Computed values

formula; system; theory; remark; result
α-cristobalite SiO2 (101) with silanol number αOH = 4.9 nm⁻² (single silanols); "O atom (in C4H10AlO4; bonded to H and O) of the adsorbed product of the step O-AlMe(OiPr)* + O3 → O-AlMe(OCMe2-OOOH)* (earlier: AlMe2(OiPr) monomer binds at O-H and loses Me as CH4), at a coverage of 0.61/nm²"; HSE06 ΔSCF on r2SCAN+rVV10 geometries; "its lab check passed, but had no case like this; the product may have lower forms; less sure, as electrons probably drifted into a level that the hole pulls down"; "core-level O 1s binding energy (from the vacuum level of the adsorbate-free surface, calibrated to one measured line) 539.30 eV; core-level O 1s binding-energy shift (relative to the substrate's own line) 1.34 eV"
hydroxylated (-111) face of monoclinic-phase HfO2 bearing 2.3 terminal and 2.3 bridging OH groups per square nanometer; "surface O atom (bonded to H and Hf, and to Si of the adsorbate; 0.2 Å above the adsorbate-free surface's top heavy atom) beside intact adsorbed Si(nPr)Cl3, at a coverage of 0.76/nm²"; r2SCAN ΔSCF on r2SCAN+rVV10 geometries; "its lab check passed, but had no case like this; at best metastable, as a reacted form is lower"; "core-level O 1s binding energy (from the vacuum level of the adsorbate-free surface, calibrated to one measured line) 538.15 eV; core-level O 1s binding-energy shift (relative to the substrate's own line) 2.95 eV; initial-state part of the O 1s shift (relative to the substrate's own line) 1.79 eV; final-state (screening) part of the O 1s shift (relative to the substrate's own line) 1.16 eV"
bare a-InGaZnO4; "surface O atom (bonded to 2 Ga, and to In of the adsorbate; 0.3 Å below the adsorbate-free surface's top heavy atom) beside intact adsorbed (3-dimethylaminopropyl)dimethylindium, at a coverage of 0.86/nm²"; r2SCAN ΔSCF on r2SCAN+rVV10 geometries; "its lab check passed, but had no case like this; one small patch, and a learned potential made the glass; partly dissociated, with a bond stretched by over 18%; at best metastable, as a reacted form is lower"; "core-level O 1s binding energy (from the vacuum level of the adsorbate-free surface, calibrated to one measured line) 536.10 eV; core-level O 1s binding-energy shift (relative to the substrate's own line) 0.06 eV; initial-state part of the O 1s shift (relative to the substrate's own line) -0.03 eV; final-state (screening) part of the O 1s shift (relative to the substrate's own line) 0.09 eV"
a-Al2O3 (7.2 OH/nm²); "surface O atom (bonded to H and 2 Al; donating an H bond to O; 2.5 Å below the adsorbate-free surface's top heavy atom) beside reacted AlMe3 (split into C2H6Al (on O) and CH3 (on Al)), at a coverage of 0.90/nm²"; HSE06 ΔSCF on r2SCAN+rVV10 geometries; "its lab check passed, but had no case like this; one small patch, and a learned potential made the glass; the surface is metastable, as it has a lower form; other products may be lower"; "core-level O 1s binding energy (from the vacuum level of the adsorbate-free surface, calibrated to one measured line) 538.19 eV; core-level O 1s binding-energy shift (relative to the substrate's own line) 2.20 eV"
NiAl(110) (clean surface); O atom (bonded to C and Al, and to Al of the surface) of intact adsorbed AlMe2(OiPr), at a coverage of 1.08/nm²; r2SCAN ΔSCF on r2SCAN+rVV10 geometries; its lab check passed, but had no case like this; core-level O 1s binding energy (from the Fermi level, calibrated to one measured line) 531.52 eV
hydroxylated monoclinic ZrO2(001) surface (7.5 bridging OH/nm²); "surface O atom (bonded to 4 Zr; 2.6 Å below the surface's top heavy atom; one of 8 alike)"; PBEsol ΔSCF on r2SCAN+rVV10 geometries; its lab check passed, but had no case like this; "core-level O 1s binding energy (from the vacuum level, calibrated to one measured line) 535.54 eV; core-level O 1s binding-energy shift (relative to the substrate's own line) 0.41 eV"
4H-SiC(0001), with one OH on each top Si atom; "O atom (bonded to O of the surface; accepting 2 H bonds from O) of adsorbed atomic O, coverage 1.02 per nm²"; r2SCAN ΔSCF on r2SCAN+rVV10 geometries; "an idealized termination; at best metastable, as a reacted form is lower; less sure, as electrons probably drifted into a level that the hole pulls down"; core-level O 1s binding energy (from the vacuum level of the adsorbate-free surface, calibrated to one measured line) 536.27 eV
Si(100)-(2×1), with one OH and one H on each dimer, and every OH on the same side of the row; "surface O atom (bonded to H and Si, and to Al of the adsorbate; donating an H bond to O; level with the adsorbate-free surface's top heavy atom) beside intact adsorbed AlMe2Cl, coverage 0.85 per nm²"; HSE06 ΔSCF on r2SCAN+rVV10 geometries; its lab check passed, but had no case like this; core-level O 1s binding energy (from the vacuum level of the adsorbate-free surface, calibrated to one measured line) 537.52 eV